Computed values

r2SCAN meta-GGA run on 1T-HfSe2 (P-3m1), Re substituting for Hf, 1 in 18 finished: net magnetic moment of the simulation cell (spin only) = 3 μB, highest spin magnetic moment among all atomic sites = 2.045 μB
SOGGA11 run on CoPd2Pt (R3m) finished: average DOS within approximately ±0.4 eV of the Fermi level = 1.239 states/eV per atom, spin polarization P close to the Fermi level = -35.69 %, highest spin magnetic moment among all atomic sites = 1.996 μB
DFT-LDA run on Zr6Ti3VAg2 (I4mm) finished: average DOS within approximately ±0.4 eV of the Fermi level = 1.212 states/eV per atom, highest spin magnetic moment among all atomic sites = 0.000 μB
HISS run on MgAgCl3 (R-3), (11-20) surface, 9.7 Å film finished: ionization potential = 8.49 eV